Calculated properties

1. FeAcSbO6 (P-31c): r2SCAN+U average QTAIM atomic volume of Fe 7.0 Å3, average QTAIM atomic volume of Ac 22.6 Å3, average QTAIM atomic volume of Sb 9.0 Å3, average QTAIM atomic volume of O 14.7 Å3